DFT results

According to r2SCAN+rVV10, an M-phase (P21/c) HfO₂ (110) film with 8 layers of metal ions and vacuum on both sides (exchange of one O for 2 Cl on both faces, 1 per face per 38 Å² cell) (remark: not checked against measurements; the k-mesh can miss a band edge) has an IP (average of both sides) of 8.40 eV, an E_ea averaged over the two sides of 4.20 eV and a calculated energy gap (counting any surface states) of 4.20 eV.
According to r2SCAN+rVV10, a free-standing (110) film of 8 cation layers cut from polar orthorhombic (Pca21) ZrO2 (polar axis c, at +1.5% biaxial strain, bare) (remark: not checked against measurements; the k-mesh can miss a band edge) has an IP (average of both sides) of 5.97 eV, an E_ea averaged over the two sides of 1.90 eV and a calculated energy gap (counting any surface states) of 4.07 eV.